Computed values

Compound, Symmetry, Theory, Remark, Enthalpy of mixing ΔH_mix from the P21 end members Sr2SiGeO6 and Sr2SnSiO6 [meV per atom]
ordered SrSn0.25Si0.5Ge0.25O3, P1, PBEsol+D3(BJ), doubtful: it includes the strain energy of another functional's geometry, 2.755